Computed values

## strontium zinc aluminum silicide Sr4Zn3Al3Si17 (#161), (12-32) slab
r2SCAN results
E_surf: 0.87 J m-2

## vanadium oxide V3O (#11), (1 2 0) slab
r2SCAN results
E_surf: 1.74 J m-2

## CaGe2S5 (Cmce)
r2SCAN results
formation energy from the elements: -0.90 eV/atom

## radium germanide RaGe3 (#166)
r2SCAN+rVV10 results
magnetic moment per atom: 0.00 Bohr magnetons per atom

## La3CuON2 (P4/mmm)
r2SCAN results
bulk elastic modulus: 124 GPa

## InSe3Si (#162)
HSE06+D3 results
theoretical lowest direct bandgap: 2.23 eV
theoretical band gap in the presence of spin-orbit coupling: 1.62 eV
crystal density: 5.34 g/cm3
signed distance to the hull of all other phases (positive above): -58 meV per atom

## CuTaO3 (R-3c)
r2SCAN+U+rVV10 results
magnetic moment per atom: 0.00 Bohr magnetons per atom

## nickel manganese molybdenum nitride NiMn3Mo2N6 (#164)
r2SCAN results
formation energy from the elements: -0.48 eV/atom

## cesium lanthanum samarium sulfide Cs2LaSmS4 (#51)
r2SCAN results
remark: 4f levels left out
theoretical band-gap energy: 2.72 eV

## Tl3V5O14 (P31m)
r2SCAN+U+rVV10 results
theoretical band-gap energy: 1.96 eV

## cobalt nickel silicide CoNi7Si8 (#2), (-1 1 1) slab, spin polarisation off
r2SCAN results
vacuum work function: 4.67 eV

## ordered Sr0.75Ca0.25O2 (#140)
HSE06 results
theoretical band-gap energy: 4.85 eV

## BeAl2SiO6 (C2)
r2SCAN+rVV10 results
magnetic moment per atom: 0.00 Bohr magnetons per atom

## Cu2ZnSiTe4 (I-4)
HSE06 with spin-orbit coupling results
difference between the direct and fundamental band gaps (HSE06+SOC): 0.17 eV
HSE06 band gap reduction due to spin-orbit coupling: 0.22 eV

## potassium copper zirconium sulfide KCuZrS3 (#63)
r2SCAN results
bulk elastic modulus: 44 GPa

## SbSeTe (#2)
r2SCAN+D4 results
mean atomic volume: 30.9 A^3/atom